DFT results

Crystal & Symmetry & Case & Functional & Remark & Result \\
\hline
ordered Hf$_{0.5}$Zr$_{0.5}$S$_{2}$ & Cm, monoclinic & - & GGA-PBEsol & - & calculated E$_{gap}$ 0.9 eV \\
ordered K$_{0.5}$Rb$_{0.5}$AgO$_{2}$ & Amm2, orthorhombic & - & GGA-PBEsol & doubtful & hole effective mass m$_{h}$* harmonically averaged over directions 4.242 m_0 \\
Bi$_{2}$MoTi$_{5}$ & I4/mmm, tetragonal & point defect Ta$_\text{Ti}$ (14-fold site), 1 in 20 & r²SCAN & - & length of lattice vector a 4.950 Å; length of lattice vector c 12.01 Å; avg. dopant–NN distance (14 neighbors) 3.088 Å; change in cell volume per atom 0.246 % \\
Mg3IrO6 & R-3 & Os substituting for Ir (site 2 of 2), 1 in 4 & r2SCAN+D3(BJ)-ATM & not the ground state & net spin magnetic moment per cell 9 μ_B; maximum local spin moment 1.324 μ_B \\
Hf4NiGe4 & C2/m & (110) surface, 6.9 Å film & r²SCAN & - & work function φ 4.5 eV \\
NbSe$_{4}$ & C2/c, monoclinic & - & GGA-PBEsol & - & electronic density of states near the Fermi level (within about 0.4 eV) 0.270 states/eV per atom \\
MoReS3Se & Cm & - & r2SCAN+D3(BJ) & - & atomic volume 18 Å^3/atom \\
AlBNP(11$\bar{2}$0) surface & P3m1, trigonal & 6.3 Å film & HSE06 & - & surface energy σ 1.4 J/m² \\
VTi$_{3}$C$_{2}$P$_{2}$ & P3m1, trigonal & point defect W$_\text{V}$, 1 in 4 & r²SCAN & - & electronic density of states near the Fermi level (within about 0.4 eV) 0.375 states/eV per atom \\
ordered Zr$_{0.875}$Ti$_{0.125}$N & P4/mmm, tetragonal & point defect Hf$_\text{Zr}$ (site 2 of 3), 1 in 14 & OFR2 & - & electronic density of states near the Fermi level (within about 0.4 eV) 0.345 states/eV per atom \\
In$_{4}$Co$_{2}$La$_{3}$ & P3, trigonal & neutral point defect La$_\text{Co}$ (6-fold site), 27-atom cell & HSE06 & - & electronic density of states near the Fermi level (within about 0.4 eV) 0.501 states/eV per atom \\
BiNbTiZr$_{5}$ & Amm2, orthorhombic & - & GGA-PBEsol & - & electronic density of states near the Fermi level (within about 0.4 eV) 1.151 states/eV per atom; isotropic shear modulus μ (Hill approximation) 30.13 GPa; VRH Young's modulus 82.47 GPa; frequency of the highest optical mode at Γ in the computed cell 211.1 cm⁻¹; Poisson's ratio (Hill) 0.369; longitudinal sound velocity v$_{l}$ (polycrystalline) 4.269 km s⁻¹ \\
Nb$_{3}$Ti$_{3}$C$_{2}$N$_{4}$ & Pm, monoclinic & - & BLYP & - & electronic density of states near the Fermi level (within about 0.4 eV) 0.401 states/eV per atom \\
Al$_{3}$Ga$_{4}$Sb$_{7}$ & R3, rhombohedral & - & GAM & - & calculated largest energy gap near the Fermi level 0.664 eV; calculated gap between the highest occupied and lowest unoccupied levels 0.664 eV \\
InNa$_{3}$P$_{2}$O$_{8}$ & C2/m, monoclinic & neutral point defect He$_\text{i}$, 42-atom cell, from the pure elements & r2SCAN+D3(BJ) & doubtful: it includes the strain energy of another functional's geometry & defect formation enthalpy ΔH$_{f}$ 0.6 eV \\
Ga$_{4}$Ni$_{3}$Sr$_{3}$(11$\bar{2}$0) surface & R3m, rhombohedral & 20.5 Å film & vdW-DF2 & - & work function φ 3.3 eV \\